Task: estimate the DFT-r2SCAN result for DyPS4 (space group I41/acd, No. 142).
Answer: nearest-neighbour P–S distance 2.03 Å and nearest-neighbour Dy–S distance 2.81 Å

Q: What does DFT-r2SCAN give for Co3K2Se4 (space group Fmmm, No. 69)?
A: The nearest-neighbour Co–Se distance is 2.32 Å and the nearest-neighbour K–Se distance is 3.44 Å.

Q: What does DFT-r2SCAN give for CePbN (space group P4/nmm, No. 129)?
A: The nearest-neighbour Ce–N distance is 2.29 Å and the shortest Pb–Pb distance is 3.20 Å.

Q: What does r²SCAN+rVV10 give for TcTlLiBr6 (space group P-31c, No. 163)?
A: The nearest-neighbour Tc–Br distance is 2.52 Å, the nearest-neighbour Li–Br distance is 2.69 Å and the nearest-neighbour Tl–Br distance is 3.21 Å.

Task: estimate the DFT-r2SCAN result for Ca15Sr4Ba (space group P4/mmm, No. 123).
Answer: shortest Ca–Ca distance 4.02 Å, nearest-neighbour Sr–Ca distance 4.02 Å and nearest-neighbour Ba–Ca distance 4.05 Å

Task: estimate the r²SCAN+rVV10 result for PuCeRb2Se4 (space group P2/m, No. 10).
Answer: nearest-neighbour Pu–Se distance 2.95 Å, nearest-neighbour Ce–Se distance 2.99 Å and nearest-neighbour Rb–Se distance 3.42 Å

Task: estimate the DFT-r2SCAN result for Ru4VTa5 (space group P4/mmm, No. 123).
Answer: nearest-neighbour Ta–Ru distance 2.67 Å and nearest-neighbour Ta–V distance 2.68 Å

Task: estimate the DFT-r2SCAN result for GaPdY (space group Pnma, No. 62).
Answer: nearest-neighbour Pd–Ga distance 2.58 Å and nearest-neighbour Y–Pd distance 2.93 Å